{"compound": "Ag₃AlAu₄", "space_group": "P4/mmm, no. 123", "method": "EAM (force field)", "remark": "doubtful: it relaxed to a cell whose proportions differ from the given one's by over 8%", "lowest optical phonon frequency at Γ (imaginary shown as negative) [1/cm]": 32.74}
{"compound": "Ir2CoNi", "space_group": "I-4m2", "method": "MACE-MPA-0 (machine-learned potential)", "lowest optical phonon frequency at Γ (imaginary shown as negative) [1/cm]": 122.2}